Simulation summary

Task: estimate the r2SCAN meta-GGA result for the (0001) face of rhombohedral ThHfN2 [R-3m].
Answer: specific surface energy 2.17 J/m²

Task: estimate the r2SCAN meta-GGA result for the (310) surface of Ta2Ir [P42/mnm].
Answer: specific surface energy 2.94 J/m²

Task: estimate the r2SCAN meta-GGA result for the (311) face of NaCl-type zirconium monoboride.
Answer: specific surface energy 1.42 J/m²

Q: What does r2SCAN meta-GGA give for the (401) face of orthorhombic CuZn3InS5 [C222_1]?
A: The specific surface energy is 0.59 J/m².

Task: estimate the r2SCAN+rVV10 result for the (010) face of triclinic CuGa11Se30 [P1].
Answer: specific surface energy 0.15 J/m²

Task: estimate the r2SCAN+rVV10 result for the (10-1) face of monoclinic ZrTiTe3 [P2_1/m].
Answer: specific surface energy 0.33 J/m²

Q: What does DFT (PBEsol) give for the (001) face of tetragonal Fe2GeSi [P4/mmm] (without spin polarization)?
A: The specific surface energy is 1.64 J/m².

Q: What does r2SCAN meta-GGA give for the (2-10) face of triclinic Lu7Y8WO20(O2)6 [P1]?
A: The specific surface energy is 1.01 J/m².

Q: What does r2SCAN meta-GGA give for the (102) face of orthorhombic Ba3Pt2Zn [Pnma]?
A: The specific surface energy is 0.46 J/m².

Task: estimate the r2SCAN+rVV10 result for the (10-14) surface of BaAl2Sb2O7 [R32] (remark: perhaps lowered by a distortion).
Answer: specific surface energy 1.00 J/m²

Q: What does DFT (PBEsol) give for the (10-10) face of hafnium indium carbide MAX phase [P6_3/mmc]?
A: The specific surface energy is 2.03 J/m².

Q: What does r2SCAN meta-GGA give for the (100) face of beta-dizirconium oxide phosphate?
A: The specific surface energy is 0.61 J/m².

Task: estimate the r2SCAN meta-GGA result for the (112) face of tetragonal RhCuBe2 [P4/mmm].
Answer: specific surface energy 2.34 J/m²

Task: estimate the r2SCAN+rVV10 result for the (132) face of orthorhombic CuHg2Te3 [Imm2].
Answer: specific surface energy 0.39 J/m²

Task: estimate the RPBE result for the (01-15) face of rhombohedral CuSiPSe [R3m].
Answer: specific surface energy 0.34 J/m²

Q: What does r2SCAN+rVV10 give for the (001) surface of Ga7AlSe20 [Cm]?
A: The specific surface energy is 0.24 J/m².

Q: What does r2SCAN meta-GGA give for the (011) face of orthorhombic NiRh2 [Immm]?
A: The specific surface energy is 2.41 J/m².

Task: estimate the r2SCAN meta-GGA result for the (001) surface of La3Ir2B2N3 [I4/mmm].
Answer: specific surface energy 0.94 J/m²

Task: estimate the r2SCAN+rVV10 result for the (001) face of monoclinic Bi3SbSe6 [P2_1/m].
Answer: specific surface energy 0.29 J/m²

Q: What does r2SCAN meta-GGA give for the (100) face of monoclinic Sr2Sc2O5 [C2/m]?
A: The specific surface energy is 0.83 J/m².

Q: What does r2SCAN meta-GGA give for the (110) face of orthorhombic Mg4PdGa3 [Pmm2]?
A: The specific surface energy is 0.80 J/m².

Q: What does r2SCAN meta-GGA give for the (11-1) face of monoclinic Co6Al19 [C2/m] (without spin polarization)?
A: The specific surface energy is 1.48 J/m².

Task: estimate the r2SCAN meta-GGA result for the (061) face of orthorhombic SrMnSi2 [Cmcm].
Answer: specific surface energy 0.83 J/m²

Task: estimate the r2SCAN meta-GGA result for the (010) face of orthorhombic BaMgSn2 [Pnma] (remark: perhaps lowered by a distortion).
Answer: specific surface energy 0.49 J/m²

Q: What does r2SCAN+rVV10 give for the (100) face of monoclinic Li3GdBr6 [C2]?
A: The specific surface energy is 0.26 J/m².

Task: estimate the r2SCAN+rVV10 result for the (20-1) face of monoclinic La3Pd4Ga7 [C2/m].
Answer: specific surface energy 1.27 J/m²

Q: What does r2SCAN meta-GGA give for the (211) surface of Fe4Ga [I4/m]?
A: The specific surface energy is 2.11 J/m².

Task: estimate the r2SCAN+rVV10 result for the (110) face of tetragonal Ga(NO2)(NO3)4 [I-4] (remark: perhaps lowered by a distortion).
Answer: specific surface energy 0.25 J/m²

Q: What does r2SCAN meta-GGA give for the (023) surface of Sc4TeS2 [Cmcm]?
A: The specific surface energy is 0.87 J/m².

Task: estimate the r2SCAN meta-GGA result for the (131) face of orthorhombic Pr5Eu [Cmmm].
Answer: specific surface energy 0.74 J/m²

Q: What does r2SCAN meta-GGA give for the (11-20) face of trigonal Hf5Sn2 [P-3m1]?
A: The specific surface energy is 1.47 J/m².

Q: What does r2SCAN meta-GGA give for the (011) face of orthorhombic Zn2NCl [Pna2_1]?
A: The specific surface energy is 0.73 J/m².